Calculated properties

Q: What does HSE06 ΔSCF on r2SCAN+rVV10 geometries give for a surface Hf atom (bonded to 6 O, and to N of the adsorbate; 1.5 Å below the adsorbate-free surface's top heavy atom) beside intact adsorbed SiMe3(NMe2) on hydroxyl-covered monoclinic HfO$_2$(-111) with OH densities of 2.3 nm⁻² (terminal) and 2.3 nm⁻² (bridging) (coverage = 0.76/nm2) (remark: its lab check passed, but had no case like this; its calibration, in a metal, may not carry over; less sure for a transition metal in a compound)?
A: The Hf 4f7/2 XPS peak position on a binding-energy scale zeroed at the adsorbate-free surface's vacuum level and calibrated with one measured line is 21.55 eV.